| compound | symmetry | case | functional | remark | result | experimental value |
|---|---|---|---|---|---|---|
| cubic Au₃Cu | Pm3̄m, #221 | -1% axial strain in the [001] direction | DFT (r2SCAN) | doubtful | electronic density of states near the Fermi level (within about 0.2 eV) 0.317 states/eV per atom | - |
| rhombohedral CoZnO₂ | R3̄m, #166 | R3̄m symmetry prior to optimization | DFT-PBE | not the ground state; doubtful | electronic density of states near the Fermi level (within about 0.2 eV) 0.729 states/eV per atom | - |
| hexagonal LuCuSn | P6₃mc, #186 | ε_biax = -0.8% in the (101̄0) plane | SCAN | - | electronic density of states near the Fermi level (within about 0.2 eV) 0.138 states/eV per atom | - |
| trigonal TaW₂MoN₄ | P3̄m1, #164 | (0001)-plane biaxial strain: -2.4%, cell clamped out of plane | optB88-vdW | - | electronic density of states near the Fermi level (within about 0.2 eV) 0.401 states/eV per atom | - |
| Hf2ZrTiSi4 | Pm | +2.25% shear strain between [010] and [001] | DFT-PBE | - | electronic density of states near the Fermi level (within about 0.2 eV) 0.255 states/eV per atom | - |
| trigonal Pt₂Al₃ | P3̄m1, #164 | - | PBEsol+SOC | - | electronic density of states near the Fermi level (within about 0.2 eV) 0.180 states/eV per atom | - |
| Ag2CuSn | P21/m | - | DFT-PBEsol | - | electronic density of states near the Fermi level (within about 0.2 eV) 0.248 states/eV per atom | - |
| trigonal Ti₂PtS₂Se₄ | P3m1, #156 | same cell size and shape as Sn₂PtS₂Se₄ | r2SCAN+rVV10 | doubtful | electronic density of states near the Fermi level (within about 0.2 eV) 0.199 states/eV per atom | - |
| orthorhombic InGa₂N₂Sb | Imm2, #44 | (001)-plane biaxial strain: +2%, cell clamped out of plane | DFT-PBEsol | - | electronic density of states near the Fermi level (within about 0.2 eV) 0.200 states/eV per atom; mean in-plane stress σ∥ (positive = tensile) 3.674 GPa | - |
| tetragonal Bi₂Te | P4/nmm, #129 | under 2 GPa | PBEsol+D3(BJ) | - | electronic density of states near the Fermi level (within about 0.2 eV) 0.570 states/eV per atom | - |
| cubic LaCu | Pm3̄m, #221 | same cell size and shape as LaAg | r2SCAN+rVV10 | - | electronic density of states near the Fermi level (within about 0.2 eV) 0.811 states/eV per atom; Fermi velocity averaged over the Fermi surface 5.358 10⁵ m/s | - |
| hexagonal MnPd | P6₃/mmc, #194 | - | DFT-PBEsol | not the ground state | electronic density of states near the Fermi level (within about 0.2 eV) 0.687 states/eV per atom; Fermi velocity averaged over the Fermi surface 4.697 10⁵ m/s; degree of spin polarisation around EF -46.20 %; maximum spin magnetic moment on a single atom 3.697 μB | MnPd (CuAuI type, P4/mmm): ordered moment 4.4 μB (for Mn, 298 K, neutron diffraction) |
| FeB-type YPt | - | - | DFT-PBEsol | - | electronic density of states near the Fermi level (within about 0.2 eV) 0.570 states/eV per atom | - |
| NdLaBr₄ | - | free-standing 2D crystal, in-plane strain: +6%, biaxial | DFT-PBEsol | doubtful | electronic density of states near the Fermi level (within about 0.2 eV) 0.972 states/eV per atom; degree of spin polarisation around EF 79.48 % | - |
| HfSeTe | - | free-standing 2D crystal, in-plane strain: +1.5%, biaxial | PW91 | - | electronic density of states near the Fermi level (within about 0.2 eV) 0.168 states/eV per atom | - |
| β-LiAl | Fd-3m | - | WC | - | electronic density of states near the Fermi level (within about 0.2 eV) 0.173 states/eV per atom; Fermi velocity averaged over the Fermi surface 5.520 10⁵ m/s | - |
| rhombohedral divanadium nitride | R3̄m, #166 | - | LAK | - | electronic density of states near the Fermi level (within about 0.2 eV) 0.715 states/eV per atom; Fermi velocity averaged over the Fermi surface 3.282 10⁵ m/s | - |
| monoclinic Ta₂PSbS₂ | Cm, #8 | [010]–[100] shear strain: +0.75% | DFT-PBE | - | electronic density of states near the Fermi level (within about 0.2 eV) 0.339 states/eV per atom; total energy per atom referenced to zero strain 0.168 meV per atom; tangential stress 0.384 GPa | - |
| rhombohedral BTaSi₂ | R3m, #160 | under 8 GPa | DFT (r2SCAN) | - | electronic density of states near the Fermi level (within about 0.2 eV) 0.344 states/eV per atom; Fermi velocity averaged over the Fermi surface 6.241 10⁵ m/s | - |
| cubic Ni₂AuPb | Fm3̄m, #225 | same cell size and shape as Ni₂AuSn | revPBE | - | electronic density of states near the Fermi level (within about 0.2 eV) 0.649 states/eV per atom; Fermi velocity averaged over the Fermi surface 5.468 10⁵ m/s; maximum spin magnetic moment on a single atom 0.000 μB | - |
| YbTe | Fm-3m | - | PBE+SOC | - | electronic density of states near the Fermi level (within about 0.2 eV) 1.202 states/eV per atom; Fermi velocity averaged over the Fermi surface 1.027 10⁵ m/s | - |
| rhombohedral NbSiC₂ | R3m, #160 | - | DFT-PBEsol | - | electronic density of states near the Fermi level (within about 0.2 eV) 0.470 states/eV per atom; Fermi velocity averaged over the Fermi surface 3.320 10⁵ m/s | - |
| O3-lithium titanium disulfide | - | - | PW91 | - | electronic density of states near the Fermi level (within about 0.2 eV) 0.603 states/eV per atom; Fermi velocity averaged over the Fermi surface 3.144 10⁵ m/s | - |
| orthorhombic TaNbP₂ | Pmm2, #25 | (010)-plane biaxial strain: -1.5%, cell clamped out of plane | DFT (r2SCAN) | - | electronic density of states near the Fermi level (within about 0.2 eV) 0.092 states/eV per atom; total energy per atom referenced to zero strain 10.90 meV per atom; mean in-plane stress σ∥ (positive = tensile) -7.365 GPa | - |
| NbSSe | - | free-standing 2D crystal, in-plane strain: +3%, biaxial | PW91 | - | electronic density of states near the Fermi level (within about 0.2 eV) 1.045 states/eV per atom; total energy per atom referenced to zero strain 22.79 meV per atom; mean in-plane 2D stress (positive = tensile) 3.390 N/m | - |
| tetragonal Ga₄Sn₃Pb | I4̄2m, #121 | under 1 GPa | revPBE+D3(BJ) | doubtful | electronic density of states near the Fermi level (within about 0.2 eV) 0.481 states/eV per atom | - |
| purple plague (AuAl2) | Fm-3m | on the lattice of AuGa2 | DFT (LDA) | - | electronic density of states near the Fermi level (within about 0.2 eV) 0.303 states/eV per atom; Fermi velocity averaged over the Fermi surface 11.00 10⁵ m/s | - |
| TaMoSe4 | - | sheet | DFT-PBEsol | - | electronic density of states near the Fermi level (within about 0.2 eV) 0.578 states/eV per atom | - |
| La2NP | R-3m | -4.5% biaxial strain in the (0001) plane | DFT-PBE | - | electronic density of states near the Fermi level (within about 0.2 eV) 0.231 states/eV per atom; Fermi velocity averaged over the Fermi surface 3.481 10⁵ m/s; total energy per atom referenced to zero strain 49.21 meV per atom; mean in-plane stress σ∥ (positive = tensile) -7.745 GPa | - |
| orthorhombic CoNiRuSi₆ | Imm2, #44 | - | DFT-PBEsol | - | electronic density of states near the Fermi level (within about 0.2 eV) 0.345 states/eV per atom | - |
| rhombohedral NiGeSTe | R3m, #160 | - | DFT-PBEsol | - | electronic density of states near the Fermi level (within about 0.2 eV) 0.621 states/eV per atom; Fermi velocity averaged over the Fermi surface 6.516 10⁵ m/s | - |
| rhombohedral CaLa₂HfZn₄ | R3̄m, #166 | +2% axial strain in the [0001] direction | SCAN | - | electronic density of states near the Fermi level (within about 0.2 eV) 0.934 states/eV per atom | - |